According to rev-vdW-DF2, the Langmuir–Hinshelwood step cyclo[CH(O)CHCHCHCHCH](a) + O(a) → cyclo[CCHCH(O)CHCHCH](a) + OH(a) over Ru(0001) (remark: not checked against measurements) has a ΔE_rxn (species adsorbed separately) of 1.04 eV.